Simulation summary

| compound | space group | functional | result |
|---|---|---|---|
| Be1 Cd1 S2 | I-42d | r²SCAN | d_NN(Be–S) 2.13 angstrom; d_NN(Cd–S) 2.54 angstrom |
| F4 Rh1 | Fdd2 | r²SCAN | d_NN(Rh–F) 1.83 angstrom |
| β-LiGaO2 | - | r²SCAN | d_NN(Ga–O) 1.84 angstrom; d_NN(Li–O) 1.96 angstrom |
| Al3 O6 Y1 | C2/c | r²SCAN | d_NN(Al–O) 1.74 angstrom; d_NN(Y–O) 2.32 angstrom |